Computed values

At the HSE level, Ti on Ga's site next to Zn on Ga's site in beta-Ga2O3 (C2/m) (charge +1, spin 1/2, on the Ga site with 4 O at a mean 1.84 Å and the Ga site with 6 O at a mean 2.00 Å, about C1 symmetry, nucleus: Ti with 6 O at 1.81 to 2.14 Å, part of the defect, 4.65 Å from the atom with the most spin) (remark: transition-metal guests' couplings missed their lab check) shows a principal titanium-47 hyperfine parameter closest to zero of 0.00 MHz, a ⁴⁷Ti hyperfine matrix eigenvalue with the second-largest absolute value of -0.03 MHz, a ⁴⁷Ti principal hyperfine coupling constant (largest in magnitude) of -0.14 MHz and a core correction A$_{1c}$ to the isotropic ⁴⁷Ti HFCC of -0.03 MHz.

At the HSE level, Tc on Ti's site in rutile TiO2 (P42/mnm) (charge 0, spin 3/2, about D2h symmetry, nucleus: Ti with 6 O at 1.92 to 1.99 Å, 3.57 Å from the atom with the most spin, mean of 4 alike) (remark: hardly checked against measurements for such a metal) shows a principal titanium-47 hyperfine parameter closest to zero of -0.60 MHz, a ⁴⁷Ti hyperfine matrix eigenvalue with the second-largest absolute value of -0.73 MHz, a ⁴⁷Ti principal hyperfine coupling constant (largest in magnitude) of -1.25 MHz and a core correction A$_{1c}$ to the isotropic ⁴⁷Ti HFCC of 0.29 MHz.